First-principles data

r²SCAN+U gives cubic YAg₃Ni₄O₁₂ in Im3̄ an electronic density of states at the Fermi level N(EF) of 0.15 per eV per atom.

DFT-r2SCAN gives orthorhombic BiMgO₃ in Pnma an electronic density of states at the Fermi level N(EF) of 0.24 per eV per atom.

DFT-r2SCAN gives rhombohedral Ce₅Mn₂B₆ in R3̄m an electronic density of states at the Fermi level N(EF) of 0.82 per eV per atom.

DFT-r2SCAN gives cubic YRh₂Ga in Fm3̄m an electronic density of states at the Fermi level N(EF) of 0.16 per eV per atom.

DFT-r2SCAN predicts that tetragonal Sr₂PdZn₃Ga₄ in P4̄m2 has an electronic density of states at the Fermi level N(EF) of 0.43 per eV per atom.

DFT-r2SCAN predicts that rhombohedral FeCoIr₃ in R3m has an electronic density of states at the Fermi level N(EF) of 0.95 per eV per atom.

DFT-r2SCAN predicts that CrNi2Ir in Pmm2 has an electronic density of states at the Fermi level N(EF) of 0.91 per eV per atom.

DFT-r2SCAN gives Y2Co3NiAs4 in P-4m2 an electronic density of states at the Fermi level N(EF) of 0.38 per eV per atom.

DFT-r2SCAN gives La3RuAg2 in P2/m an electronic density of states at the Fermi level N(EF) of 0.81 per eV per atom.

DFT-r2SCAN predicts that rhombohedral Y₅Co₂B₆ in R3̄m has an electronic density of states at the Fermi level N(EF) of 0.35 per eV per atom.

DFT-r2SCAN predicts that tetragonal Ni₃Ga in I4/mmm has an electronic density of states at the Fermi level N(EF) of 1.34 per eV per atom.

DFT-r2SCAN predicts that tetragonal La₂Pd₂Pt₄P in I4/mmm has an electronic density of states at the Fermi level N(EF) of 0.39 per eV per atom.

DFT-r2SCAN predicts that orthorhombic PdPt₁₄Sb in Cmmm has an electronic density of states at the Fermi level N(EF) of 1.05 per eV per atom.

DFT-r2SCAN predicts that SrMg9Pd2 in I41/amd has an electronic density of states at the Fermi level N(EF) of 0.57 per eV per atom.

DFT-r2SCAN gives tetragonal La₂Ir₃PtGa₄ in P4̄m2 an electronic density of states at the Fermi level N(EF) of 0.50 per eV per atom.

DFT-r2SCAN gives orthorhombic ordered LaGe₀.₅Si₁.₅ in Fmmm an electronic density of states at the Fermi level N(EF) of 0.66 per eV per atom.